Computed values

[r²SCAN+rVV10 with HSE06 band edges] hexagonal BeO (0001)B deposited on orthorhombic LaGaO3 (110), coincidence cell 2: VBO (BeO − LaGaO3) = 0.760 eV, CBO (BeO − LaGaO3) = 4.85 eV